DFT (PBEsol) gives a single Pt adatom at a B step (with a triangular microfacet) of Zr(0001) (remark: the same calculation in r2SCAN+rVV10 missed its lab check on metal adatoms) a step-foot adsorption energy, E_ads = E(slab+atom) − E(slab) − E(atom) of -8.178 eV.
r2SCAN+rVV10 gives a stepped Mo(110) surface with a single Hf adatom at a close-packed step (remark: this method missed its lab check on metal adatoms; the slab's magnetism may be an artefact) a step-foot adsorption energy, E_ads = E(slab+atom) − E(slab) − E(atom) of -7.275 eV.
r2SCAN+rVV10 predicts that a stepped Rh(100) surface with a single In adatom at a close-packed step (remark: this method missed its lab check on metal adatoms; the program warned about an electronic state; the slab's magnetism may be an artefact) has a step-foot adsorption energy, E_ads = E(slab+atom) − E(slab) − E(atom) of -4.751 eV.